Simulation summary

* (101)-oriented α-cristobalite SiO2 with a single-silanol surface concentration of 4.9 × 10¹⁴ cm⁻², C atom (in C9H23HfN3; bonded to 3 H and C; one of 3 alike) of the adsorbed product of the step O-Hf(NEtMe)3* + H → O-Hf(NEtMe)2(NMeCHMe)* + H2 (earlier: Hf(NEtMe)4 binds at O-H and loses NEtMe as HNEtMe), coverage 0.61 per nm²: r2SCAN+rVV10 (remark: the product may have lower forms) C–H bond length 1.09 Å, C-C bond distance 1.52 Å, z − z(top heavy atom of the adsorbate-free surface) 3.2 Å